At the HSE06 level, F occupying the oxygen site in underdense a-InGaZnO4 (ρ = 5.53 g cm⁻³) (on O site, pre-defect bond distances 1.87 Å to Ga and 2.11/2.24/2.42 Å to In) (remark: a learned potential made the glass; not checked against measurements; one site in one model; includes a lasting rearrangement of the glass) shows a reaction energy of filling the O vacancy (negative if favourable) (from ½F2, charge 0 when empty and +1 when filled, Fermi level at the conduction band minimum) of -4.32 eV and a reaction energy of filling the O vacancy (negative if favourable) (from ½F2, charge +2 when empty and +1 when filled, Fermi level at the conduction band minimum) of -4.44 eV. At the r²SCAN+rVV10 level, antipolar o-HfO2 (Pbca) with 12.5% In cation substitution compensated by 3.12% vacancies on the O sublattice (cell and ions relaxed to zero stress, single Hf28In4O62 SQS cell) shows a mean Bader charge of In of 2.00 e, a mean Bader charge of Hf of 2.72 e and a mean Bader charge of O of -1.36 e. At the RPBE//rev-vdW-DF2 level, SiClN(C(CH3)(NCH3))(CH3) on CoSi2(111) with Si termination (remark: the same calculation in rev-vdW-DF2 missed its lab check) shows a formation energy (against CH4(g), NH3(g), SiH4(g), HCl(g) and H2(g)) of 3.81 eV. According to rev-vdW-DF2, OH/t-MoSi2(112), Si-terminated surface (A = 1.24 nm²) (remark: not checked against measurements) has a mean formation energy per adsorbate (0.8 per nm², against H2O(g) and H2(g)) of -1.34 eV, a mean formation energy per adsorbate (3.2 per nm², against H2O(g) and H2(g)) of -1.29 eV and a mean formation energy per adsorbate (4.8 per nm², against H2O(g) and H2(g)) of -1.25 eV. At the RPBE at r²SCAN's lattice level, a complex of a H interstitial and La on the Zr site in monoclinic O2Zr (space group P21/c, #14) (charge -2, C1 symmetry, local vibrational mode: the highest of 3) shows a harmonic wavenumber (72-site cell, one k-point) of 1249 cm-1. At the RPBE + Boltzmann transport with electron-phonon scattering level, Heusler Cu2ZrAl (space group Fm-3m) (remark: the same calculation in r2SCAN missed its lab check on Hall coefficients for a constant mean free path) shows an ordinary weak-field Hall coefficient at 295 K (negative if electron-like) of -2.41 ×10⁻¹⁰ m³/C and a phonon-limited Hall mobility at 295 K of 14 cm²/(V s). According to r²SCAN, a complex of a Zn vacancy and S on the O site in OZn (charge 0, atom: O with 1 S at 1.76 Å and 3 Zn at 2.07 to 2.18 Å, 1.7 Å from the defect) has a Bader charge of O (ground state) of -1.12 e and a change in the Bader charge of O (from the perfect crystal) of 0.15 e. According to r²SCAN+rVV10, Pt_3 cluster adsorbed on Ir(111) (lowest-energy flat-lying configuration) has a shortest Pt-Pt distance within the cluster of 2.59 Å, a shortest distance to a surface Ir atom of 2.54 Å, a net Bader charge on the cluster of -0.43 e, a net Hirshfeld spin moment on the cluster of 0.0 μB and an adhesion energy against the free cluster frozen in this shape (positive if bound) of 10.87 eV. According to transition-state theory on optB88-vdW//r²SCAN+rVV10 (no better than guessing on published processes), the initial uptake of tricarbonyl(2,3-dimethylbutadiene)ruthenium after the inhibitor trimethoxy(propyl)silane (100 Pa; a full layer wherever it stays) on bare Ru(0001) versus methylated amorphous SiO2 (SiOCH model) with 2.8 Si-CH3 per nm² and 1.4 OH per nm² (at 10 Pa precursor) (remark: r2SCAN+rVV10 missed its lab check on sticking probabilities; first steps on ideal surfaces, not a film's selectivity; one patch of a glass that a learned potential made; the limits are for a further step that takes 1 s or no time; the slab may have a lower form; this approach missed its lab check on selectivity; uptake on Ru(0001) may be too high; uptake on SiOCH may be too low) has a lower limit of log10 of the uptake rate on Ru(0001) over that on SiOCH (250 °C) of -6.1, a lower limit of log10 of the uptake rate on Ru(0001) over that on SiOCH (350 °C) of -5.1, a upper limit of log10 of the uptake rate on Ru(0001) over that on SiOCH (250 °C) of -4.2 and a upper limit of log10 of the uptake rate on Ru(0001) over that on SiOCH (350 °C) of -2.6. At the HSE06 on r²SCAN geometries level, Bi-substituted 3C-SiC (F-43m) at a doping level of 1.5×10²¹ atoms/cm³ (3.12% of C lattice positions) (regularly spaced neutral dopants, constrained to the pristine r2SCAN cell, no SO coupling) (remark: not checked against measurements) shows a number of free electrons per dopant of 1 and a theoretical band gap of the undoped host of 2.223 eV. According to LDA on r²SCAN+rVV10 geometries, a ferroelectric Pca2_1 Hf0.5Zr0.5O2(001) film sandwiched between Ti-terminated TiN(111) electrodes under short-circuit conditions (8 cation planes thick, ordered alloy, rock-salt TiN strained to fit the film, abrupt single-domain model, polarization counted from cubic fluorite, with 1 O added for each outermost cation at its top interface, polarized toward the top interface) (remark: not checked against measurements; the reference film became distorted at an interface; includes any change in the interface's reconstruction) has an energy change from the stoichiometric interface (relative to O2 at 0 K, uncorrected) of -5.40 eV per O added. At the GGA-PBEsol level, Re_5 on clean α-Al2O3(0001) (adsorption only, no surface reaction) (remark: the same calculation in r2SCAN+rVV10 missed its lab check; the flat form isn't level) shows an energy of the heaped or upright form less the flat-lying form of -0.70 eV. According to scalar-relativistic ωB97M-V, a neutral Zn atom interacting with a neutral Bi atom in vacuum (lowest potential curve found, separated-atom asymptote set to zero) (remark: not checked against measurements) has an interaction energy (0.8 Å apart) of 547.0 eV, an interaction energy (0.9 Å apart) of 338.4 eV and an interaction energy (1 Å apart) of 211.0 eV. At the optB88-vdW//rev-vdW-DF2 level, O2* dissociation to 2 O* on Pt(111) (remark: the same calculation in rev-vdW-DF2 missed its lab check) shows an activation barrier from the adsorbed reactant of 0.32 eV and an energy of the transition state relative to the gas-phase reactant of -0.52 eV. According to HSE06-D3(BJ)//r²SCAN+rVV10, a full inhibitor layer of HCOOH (bound by HCOOH + NH2* → CHO2* + NH3) on amorphous Si3N4 with 4.3×10¹⁴ cm⁻² NH2 and 4.3×10¹⁴ cm⁻² NH (1.16 nm² supercell, coverage of 4.3 molecules/nm²) (remark: r2SCAN+rVV10 missed its lab check on layers' densities and losses; one patch of a glass that a learned potential made; the slab has a lower form) has a mean reaction energy per molecule of -0.42 eV and a reaction energy of putting back the most weakly held molecule of -0.32 eV. According to PBE0-D3(BJ)//ωB97X-D3(BJ), neutral loss of AsH3 on electron ionization of gaseous LaCl3(AsH3) (products: LaCl3⁺ + AsH3 + 2 e⁻) (remark: not checked against measurements) has a thermochemical threshold energy at 0 K of 10.54 eV. At the binary-encounter-Bethe (BEB) theory on Hartree-Fock orbitals with an ωB97M-V threshold level, gaseous TeF4 (name: tellurium tetrafluoride) (remark: not checked against measurements) shows a total electron-impact ionization cross section at 200 eV of 6.40 Å², a total electron-impact ionization cross section at 500 eV of 4.25 Å² and a total electron-impact ionization cross section at 1000 eV of 2.71 Å². According to HSE06 on r²SCAN geometries, an O atom (neighbours Ga at 1.87 Å (which has 4 O), Ga at 1.88 Å (4 O), Ga at 1.89 Å (4 O); 2.96 Å from the defect) at an O vacancy holding one H (charge 0; as H on metal; the missing O was bonded to 2 Ga and 1 Zn; nearest metals Ga at 1.8 Å, Zn at 2.0 Å, Ga at 2.2 Å, Ga at 2.6 Å and Ga at 2.8 Å) in amorphous GaZnO_x (Ga/Zn = 5/1) (remark: a learned potential made the glass; this form is never the stable one in HSE06) has a net s spin on the atom (in its PAW sphere) of 0.011 electrons and a net p spin on the atom (in its PAW sphere) of 0.032 electrons. According to r²SCAN+rVV10, the reaction Y-O + HF → Y-F + H-O of one molecule with one Y-O bond in a-Y2O3 (single site chosen for a low-energy product: bond length 2.18 Å, Y under attack bound to 6 O, departing O bound to 3 Y with angles of 98° and 110° to that bond) (remark: this method missed its lab check on reaction energies; a learned potential made the glass; other bonds change too; the search is unsure in glasses with a metal; the molecule falls apart with no barrier; the attacked bond doesn't fully break) has a reaction energy (from the free gas and the empty glass, negative if favourable) of -2.53 eV. According to a collision-limit estimate on r²SCAN-D4//PBE0-D3(BJ) with Lindemann falloff, the gas-phase reaction CF3C(O)CCOH → CF3C(O)CCO + H (remark: not checked against measurements) has a log10 of an upper bound on the rate constant in s⁻¹ (300 °C, in 100 Pa of N2) of -6.0. According to PBE0-D3(BJ)/SMD//B3LYP-D4, the aqueous GaCl2(H2O)-AsH2 + HF reaction (Ga–As cleavage, GaAs cluster model) (3 additional explicit H₂O, etchant at 1 mol L⁻¹, path starting with binding of the new group at the metal center) (remark: this method missed its lab check; the metal has fewer neighbors than in many solids, so may react far more easily than its film; the metal may hold too few waters; ωB97M-V's barriers on metals are below measured ones) has a Gibbs energy barrier at 25 °C (largest rise from the reactants or any minimum reached first) of 41.5 kJ/mol and a log10 of the Eyring rate per bond in s⁻¹ (25 °C, 1 mol/L of etchant) of 5.5. At the optB88-vdW//rev-vdW-DF2 level, CHCCHCHCHCHO* dissociation to CHCCHCCHCHO* + H* at the (0001) surface of ruthenium (remark: the same calculation in rev-vdW-DF2 missed its lab check) shows an activation barrier from the adsorbed reactant of 0.42 eV. According to HSE06 on r²SCAN+rVV10 geometries, an O-site vacancy at the (100)-plane 180° domain wall in Pca2₁ orthorhombic HfO2 (tetragonal mode preserved across the wall, polar layers in registry, charge state +2, defect at (0.25, 0.75, 0.25) in the nonpolar parent cell, 3-fold coordinated O site, one defect per 51 Å² of wall) (remark: not checked against measurements; the defect changes its form as the wall passes; uncorrected for its images' field, which can attract the wall) has a size of its energy difference between the two domains of 0.008 eV. At the ωB97M-V/SMD//B3LYP-D4 level, the aqueous SiH(GeH3)F-GeH3 + HF reaction (Si–Ge cleavage, SiGe cluster model) (1 M etchant, 3 more waters treated explicitly, associative channel) (remark: this method missed its lab check) shows an electronic energy of the product complex relative to the separated reactants of -116.9 kJ/mol. According to r²SCAN-D4//PBE0-D3(BJ), the gas-phase reaction AlCl2(NHtBu) → AlCl2(NH2) + Me2C=CH2 (remark: not checked against measurements) has a reaction enthalpy at 298 K of 57.7 kJ/mol. According to HSE06-D3(BJ)//r²SCAN+rVV10, the reaction N-H* + MoO2Br2 → N-MoO2Br* + HBr on AlN(0001) with every outermost Al atom capped, 75% by NH2 and 25% by NH3 (supercell area of 1.00 nm²) (remark: r2SCAN+rVV10 missed its lab check on barriers; includes a surface proton's move; the polar slab has an unscreened field) has an activation barrier (from the adsorbed state) of 0.72 eV. According to r²SCAN, an O vacancy near the interface of SiO2 on 4H-SiC(11-20) (1.7 Å into the amorphous SiO2 from interface 2, at a site bonded to 2 Si) (remark: one site in one model; the defect moves or rebonds away from this site; the same calculation in HSE06 missed its lab check) has a transition level above valence band of 4H-SiC (+2/0) of 0.67 eV. At the r²SCAN ΔSCF on r²SCAN+rVV10 geometries level, a surface Ti atom (bonded to 3 O, and to F of the adsorbate; 0.6 Å above the adsorbate-free surface's top heavy atom) beside adsorbed atomic F on TiN(111), with a full layer of O in the places of the next N, and H on one O in three (coverage 1.08 per nm²) (remark: its lab check passed, but had no case like this; an idealized termination; its calibration, in a metal, may not carry over; a bond of the surface opens) shows a core-level Ti 2p3/2 binding energy (from the Fermi level, calibrated to one measured line) of 455.99 eV. According to a collision-limit estimate on ωB97M-V//PBE0-D3(BJ), the gas-phase reaction CH3Br → CH2Br + H (remark: not checked against measurements) has a log10 of an upper bound on the high-pressure rate constant in s⁻¹ (200 °C) of -29.0, a log10 of an upper bound on the high-pressure rate constant in s⁻¹ (300 °C) of -20.8 and a log10 of an upper bound on the high-pressure rate constant in s⁻¹ (400 °C) of -15.1. According to transition-state theory on r²SCAN+rVV10, the reaction [C5H14NSi]* + HfCp2Me2 → Me* + [C5H14NSi]Hf(C5H5)2Me* (HfCp2Me2 = bis(cyclopentadienyl)dimethylhafnium) at a full inhibitor layer of (dimethylamino)trimethylsilane (bound by SiMe3(NMe2) → SiC5H14N* + ½ H2; 2.0 per nm²) on bare W(110) (1.48 nm² cell, gas at 10 Pa) (remark: not checked against measurements; from a constrained structure, not a true saddle; other bonds change too; the product can fall back, so it assumes a further step that takes 1 s; with estimated vibrations) has a log10 of the net rate per site in s⁻¹, ignoring competing reactions (150 °C) of -17.8, a log10 of the net rate per site in s⁻¹, ignoring competing reactions (250 °C) of -15.2 and a log10 of the net rate per site in s⁻¹, ignoring competing reactions (350 °C) of -14.8. At the LAK on r²SCAN geometries level, a Zn atom (bonded to 4 O; 2.86 Å from the defect) at interstitial H (charge -1; as H on metal; nearest metals Zn at 1.8 Å, In at 1.9 Å, Zn at 2.9 Å, Ga at 3.0 Å and Zn at 3.2 Å) in amorphous phase of In-Ga-Zn-O with 1:1:2 cation stoichiometry (remark: such values missed their lab check; a learned potential made the glass; usually not the lowest form at this charge) shows a quadrupole coupling C_Q of ⁶⁷Zn of -22.8 MHz. According to r²SCAN+rVV10//rev-vdW-DF2, Mo(C6H6)(CO) adsorbed on the Mo (110) facet (remark: the same calculation in rev-vdW-DF2 missed its lab check; close to its periodic image, so may depend on the cell's size) has a formation energy (against Mo(s), CH4(g), H2O(g) and H2(g)) of 5.89 eV.